Ni2GeSi (space group Pmn21), -1.2% uniaxial strain along [100]
functional: SevenNet-0 (machine-learned potential)
volume per atom: 13 A^3/atom